With HSE06 hybrid DFT, we obtain for neutral Tl on the Bi site (site 2 of 3) in Bi₃TlCs₄ (space group Pmm2, orthorhombic) (calculated in a cell of 32 atoms) a density of states within about 0.4 eV of the Fermi energy of 0.325 states/eV per atom.
With HSE06 hybrid DFT, we obtain for the (100) face of Ga₂TiHf₂ (space group P4/mbm, tetragonal) (film 10.4 angstroms in thickness) a density of states within about 0.2 eV of the Fermi energy of 0.390 states/eV per atom, a spin polarisation in the vicinity of the Fermi level of 16.67 % and a largest local spin magnetic moment μ_spin of 1.337 μ_B.
Calculations on a neutral Mg-on-Sn antisite (site 1 of 2) in CsRbMgSn (space group Amm2) (32-atom cell) with HSE06 hybrid DFT yield an average outward movement of the atoms coordinating the defect site of 0.111 Å and a greatest distance moved by any host atom of 0.241 Å.
Calculations on SiSn (space group I213) with r2SCAN meta-GGA yield a lattice parameter a of 7.328 Å, a crystallographic density Dx of 4.956 g cm⁻³, an average nearest-neighbor distance of 2.569 Å and a shortest distance between non-H atoms of 2.569 Å.
With DFT-LDA, we obtain for a neutral Cd monovacancy (site 2 of 4) in ZnCd₂SSe₂ (space group Pm, monoclinic) (calculated in a cell of 48 atoms) a net magnetic moment of the simulation cell (spin only) of 0.054 μ_B and a largest local spin magnetic moment μ_spin of 0.005 μ_B.
With r2SCAN meta-GGA, we obtain for a Ca atom occupying a Mn lattice site in L21 Fe₂MnSi (1 of 8 replaced) (remark: doubtful) a lattice parameter a of 5.617 Å, an average distance from the impurity site to the 8 nearest atoms of 2.545 Å and an atomic volume change ΔΩ/Ω0 of 3.807 %.
Calculations on a Nb atom occupying a Bi lattice site in rhombohedral double perovskite TaBiBa₂O₆ (1 of 4 replaced) with r²SCAN+rVV10 yield a net magnetic moment of the simulation cell (spin only) of 2 μ_B and a largest local spin magnetic moment μ_spin of 1.099 μ_B.
With HSE06+D3(BJ), we obtain for Cl substituting for S (site 3 of 3) in WMoS3Se (space group Pmc21) (1 in 12) a theoretical max. energy gap near EF of 0.947 eV and a theoretical gap between the highest occupied and lowest unoccupied levels of 0.000 eV.
Calculations on a neutral I monovacancy in K₂TeBr₄I₂ (space group C2/m, monoclinic) (calculated in a cell of 36 atoms) with DD-PBE0 yield a theoretical max. energy gap near EF of 2.060 eV, a theoretical gap between the highest occupied and lowest unoccupied levels of 2.060 eV, a net magnetic moment of the simulation cell (spin only) of 1 μ_B and a largest local spin magnetic moment μ_spin of 0.353 μ_B.
Calculations on a neutral S monovacancy (next to 2 Mo and 1 Ti) in a sheet of ReMoTiS₆ (calculated in a cell of 27 atoms) with TASK yield a density of states within about 0.4 eV of the Fermi energy of 0.203 states/eV per atom.
With DFT-LDA, we obtain for the (110) surface of CaLaNiCu (space group Amm2) (5.7 Å film) a density of states within about 0.2 eV of the Fermi energy of 0.814 states/eV per atom.
Calculations on an As atom occupying a Sb lattice site in IrZr₆Sb₂ (space group P-62m, hexagonal) (8.33% As doping) with BEEF-vdW yield a density of states within about 0.4 eV of the Fermi energy of 0.841 states/eV per atom.
With HISS, we obtain for the (100) surface of Fr2AsOF5 (space group I4mm) (6.4 Å film) an electron affinity (EA) of 1.47 eV.
Calculations on an Ag atom occupying a Mo lattice site in α-MoO₃ (25% Ag doping) with r²SCAN+rVV10 (remark: doubtful: the moment doesn't fit the electron count, so bands are partly filled on this k-mesh) yield a net magnetic moment of the simulation cell (spin only) of 2.837 μ_B and a largest local spin magnetic moment μ_spin of 0.971 μ_B.
With HSE06 hybrid DFT, we obtain for AlCd₂AgS₄ (space group I-42m, tetragonal) a formation energy per atom of -0.82 eV atom⁻¹.
Calculations on a Ta atom occupying a Ti lattice site (site 1 of 3) in ordered Hf₀.₅Ti₁.₅CAs (space group P3m1, trigonal) (1 of 12 replaced) with HSE06 hybrid DFT yield a substitutional energy of 0.23 eV.
Calculations on NaGe₆ (space group Cmcm, orthorhombic) with r2SCAN meta-GGA yield a B0 of 54 GPa.
With r2SCAN meta-GGA, we obtain for CuRb₅Sb₂ (space group R-3m, rhombohedral) a mean atomic volume of 40.1 Å3/atom.
Calculations on a Sb atom occupying a Se lattice site in WNb₃SeTe₇ (space group Cm, monoclinic) (1 of 4 replaced) with r²SCAN+rVV10 (remark: doubtful: the cells may differ in a second way, such as a distortion that only some of them made, so their differences needn't come from the stated change) yield a substitutional energy of 1.32 eV.
Calculations on a Fe atom occupying a Ga lattice site in α-GaAgO₂ (1 of 13 replaced) with BLYP yield a net magnetic moment of the simulation cell (spin only) of 5 μ_B and a largest local spin magnetic moment μ_spin of 3.943 μ_B.
With r²SCAN+D3(BJ), we obtain for MnTaTe₂ (space group P2₁/c, monoclinic) (remark: without LO-TO splitting) a highest-frequency Γ mode without LO–TO splitting of 338 cm⁻¹.
Calculations on In substituting for Pb in SrCaPb (space group Pnma) (1 in 8) with DFT-LDA (remark: doubtful: it includes the strain energy of another functional's geometry) yield a substitutional energy of 1.07 eV.
Calculations on Ga₅CuTe₈ (space group C2, monoclinic) with r2SCAN meta-GGA yield a lattice parameter a of 8.463 Å, a b of 11.90 Å and a c of 8.463 Å.
With DFT (PBEsol), we obtain for NiIrScY (space group F-43m, cubic) a single-crystal elastic constant C44 of 48.05 GPa, a Poisson's ratio (Hill) of 0.355, a vL (polycrystal) of 4.522 km/s, a S-wave velocity of the polycrystalline material of 2.143 km/s and an elastic-constant Debye temperature TD of 276.7 K.